DFT results

Crystal & Symmetry & Case & Theory & Result \\
\hline
AgIn & Pnma & - & HSE12s+SOC & calculated band gap 0.00 eV \\
Zr3Ti3CN2 & P31m & 1 + 1 superlattice & DFT (PBEsol) & formation energy -1.08 eV/atom \\
AuLa$_{2}$LiO$_{2}$S$_{2}$ & P-4m2, #115 & - & DFT (PBEsol) & volume 17.4 Å³/atom \\
BiGa$_{2}$Sb & P-4m2, #115 & superlattice with a 3 + 3 repeat & r2SCAN meta-GGA & volume 30.4 Å³/atom \\